First-principles data

According to r2SCAN+rVV10, hexagonal GdInO3 (remark: the magnetic order is undecided) has a maximum atomic magnetic moment μ_max of 6.87 Bohr magnetons, a μ_0M_s of 0.38 T and a ferromagnetic stabilization energy relative to the lowest competing magnetic order of -3 meV per magnetic atom.
At the r2SCANh level, triclinic N2WY (space group P-1, triclinic) shows a computed minimum direct band gap of 0.87 eV, a ρ of 10.64 g/cm³ and a formation energy ΔEcp relative to the most competing phases of 211 meV/atom.
At the r2SCAN for the defects, against the other code's G0W0 band edges level, triclinic NbO4Sb (space group P-1, triclinic) shows a p-type limit of EF − EV(G0W0) of 1.57 eV.
At the r²SCAN level, Y15CoO16(O2)8 (space group Cm) shows a volume of 13 Å³ per atom.
According to r²SCAN, tetragonal AlO6Ta2 (space group P42/mnm, tetragonal) has a maximum atomic magnetic moment μ_max of 0.18 Bohr magnetons, a μ_0M_s of 0.00 T and a ferromagnetic stabilization energy relative to the lowest competing magnetic order of -11 meV per magnetic atom.
According to r²SCAN, a (211) slab of tetragonal Ga2Ta3 (space group P4/mbm, tetragonal) has a γ_surf of 2.4 J/m^2.
According to r²SCAN, orthorhombic Ge2ScTc (space group Immm, orthorhombic) has a magnetic moment of 0.0 μ_B/atom.
According to r²SCAN, tetragonal Er2InIr2 (space group P4/mbm, tetragonal) (remark: 4f levels left out) has a computed bandgap of 0.0 eV.
According to HSE, orthorhombic KNbO6W (space group Ima2, orthorhombic) has a computed minimum direct band gap of 4.68 eV.
According to r²SCAN, the (001) surface of TiPt7 (space group I4/mmm) has a γ_surf of 1.9 J/m^2.
According to G0W0@r2SCAN, orthorhombic C2Li2 (space group Immm, orthorhombic) has a computed G₀W₀ quasiparticle band gap of 5.96 eV.
At the r2SCAN+rVV10 level, TaNb3In2C2 (space group P3m1) shows a bulk modulus of 179 GPa.